DFT results

Formula  Space group  Functional  Remark  ΔE_mix vs. Pm Cd₅HgS₆ and Pm Zn₅HgS₆ [meV atom⁻¹]
Zn3Cd2HgS6  Pm  PBE0  doubtful: it includes the strain energy of another functional's geometry  8.147